Crystal & Symmetry & Case & Theory & Remark & CBM effective mass [m_e] & measured \\
\hline
MgAl₂ZrO₆ & P3̄m1 & - & r2SCAN & doubtful & 5.06 & - \\
Sn₂SiSSe₅ & P3m1 & - & revTPSS & doubtful: the gap is so narrow that the bands may be inverted & 0.49 & - \\
C₅H₁₂N₂S & P2₁/c & at 1 GPa & HSE06+D3(BJ) & doubtful & 3.11 & - \\
LuBiO₄ & I4₁/a & - & PBEsol & - & 0.24 & - \\
Mg₄SSe₂Te & Pmm2 & at 2 GPa & PBEsol & - & 0.21 & - \\
GaAl₅B₂N₈ & P3m1 & - & r2SCAN & - & 0.42 & - \\
post-aragonite CaCO₃ & Pmmn & at 6 GPa & LDA & doubtful & 1.80 & - \\
C₂N₂S₂Se & Pnma & +3.6% biaxial strain in the (001) plane & r2SCAN+D3(BJ)-ATM & - & 0.83 & - \\
alpha-NiMoO4 & C2/m & +2.4% biaxial strain in the (001) plane & PBEsol & - & 1.64 & - \\
Kr & Im-3m & - & SCAN & - & 0.53 & Kr (solid, Fm-3m): electron mass = 0.5 m_e (from Wannier series of methyl iodide impurity, impurity absorption spectra) \\
ScGaV₂O₈ & P1̄ & - & r2SCAN & - & 2.65 & - \\
Cs₂SrSnGeTe₄ & Cm & on the lattice of Cs2SrSnGeSe4 & AM05 & - & 0.28 & - \\
h-BN & P63/mmc & -2.4% uniaxial strain along [1-100] & GFN1-xTB (tight binding) & - & 0.71 & - \\
Cs₂Au₂HfSe₄ & C222 & - & SCAN & - & 0.25 & - \\
NaLaIn₂I₆ & R3 & - & LDA+U & doubtful & 4.08 & - \\
perovskite TlMnF₃ & - & - & r2SCAN & - & 0.48 & - \\
tetragonal PbWO₄ & - & +1% uniaxial strain along [001] & LDA & - & 0.92 & - \\
NaCl₃ & R3̄m & - & PBEsol & - & 0.72 & - \\
Sr3In2O6 & I4/mmm & +1.5% biaxial strain in the (001) plane, other dimensions held & r2SCAN & - & 0.32 & - \\
BaZnGeS₄ & P2₁/m & - & PBEsol & doubtful & 0.63 & - \\
trirutile MgTa₂O₆ & - & -3% uniaxial strain along [110] & r2SCAN+SOC & - & 1.44 & - \\
C₆H₈Br₂N₂Ni & P2/c & - & rVV10 & - & 1.88 & - \\
Ga₇AlTe₂Se₆ & P3m1 & -1% uniaxial strain along [1-100] & r2SCAN+D3(BJ) & - & 0.43 & - \\
anticotunnite Li₂O & - & +3% biaxial strain in the (100) plane, other dimensions held & PBEsol & - & 0.75 & - \\
Sr4SO3 & P-43m & - & PBEsol & - & 0.40 & - \\
Cd₃S₂Se & P4̄m2 & - & r2SCAN & - & 0.13 & - \\
Y₂S₃ & Fddd & +2% biaxial strain in the (001) plane, other dimensions held & r2SCAN & - & 0.52 & - \\
InGa₂TeSe₂ & - & 2D form, +3% uniaxial strain in its plane, at right angles to a shortest lattice vector & SCAN & - & 0.17 & - \\
Mg₂AsBiO₆ & R3 & - & HSE06 & - & 0.70 & - \\
C₁₆H₁₁ClO & P1 & +1.5% uniaxial strain along [010] & HISS & doubtful: the cell may not be fully relaxed & 5.22 & - \\
Cs₄Ag₂PAs & Amm2 & +0.8% biaxial strain in the (100) plane & r2SCAN & doubtful & 0.40 & - \\
MgLa2GeO6 & R-3 & -3% biaxial strain in the (0001) plane & PBEsol & - & 1.15 & - \\